Calculated properties

Y3In5S12 [P2_1/m], (001) surface plane, terminated by S over InS, from the bulk band edges
functional: DFT-HSE06
ionization potential: 7.07 eV

Y4Mg2C [Cmmm], (010) surface plane, terminated by Mg over Y
functional: DFT-r2SCAN
tensile surface stress averaged over directions: 0.1 N/m

La2NiScO6 [P21/c], (111) surface, ending in 4 O over O, from the bulk band edges
functional: r²SCAN+U
ionization potential: 5.99 eV

Ca2(Se2O5)(SeO3) [P-1], interstitial O, in the growth that favours it most
functional: r²SCAN with HSE06 band edges
remark: further charges may be stable
formation energy with Fermi level at valence band top (charge +2): 1.22 eV
formation energy with Fermi level at valence band top (charge 0): 1.12 eV
formation energy with Fermi level at valence band top (charge -1): 3.77 eV
formation energy with Fermi level at valence band top (charge -2): 6.53 eV

hexagonal antiperovskite Ba3SbN [P63/mmc], (10-11) surface, ending in half a plane of N over 2 Ba
functional: r²SCAN+rVV10
empty surface states below conduction bottom: 0.34 eV
tensile surface stress averaged over directions: 0.4 N/m

AlTaO4 [I41md], Ta on Al's site
functional: DD-RSH-CAM
transition level above valence band (+2/+1): 4.10 eV
transition level below conduction band (+2/+1): 1.46 eV
transition level above valence band (+1/0): 4.29 eV
transition level below conduction band (+1/0): 1.27 eV
transition level above valence band (0/-1): 4.71 eV
transition level below conduction band (0/-1): 0.85 eV

Ba2TmCu3O6 [P4/mmm]
functional: DFT-r2SCAN
energy of formation: -2.15 eV per atom

AlGeO3 [P-31m], O vacancy
functional: r²SCAN with HSE06 band edges
emission width at 300 K (electron capture at charge +1): 0.72 eV